Simulation summary

orthorhombic ordered In0.5Ga0.5P (Cmmm), at p = 1.5 GPa by PET-OMat-S (machine-learned potential) => mean atomic volume 24 Å^3/atom
tetragonal lanthanum titanium nitride (LaTiN2) (P4/mmm) by r²SCAN+SOC => mean atomic volume 15 Å^3/atom
tetragonal lead tantalum oxide (PbTa2O6) (P4/mmm), uniaxial [001] strain of +1.5% by DFT (r2SCAN) => mean atomic volume 14 Å^3/atom
CdZn3S2Se2 (Amm2) by DFT (r2SCAN) => mean atomic volume 23 Å^3/atom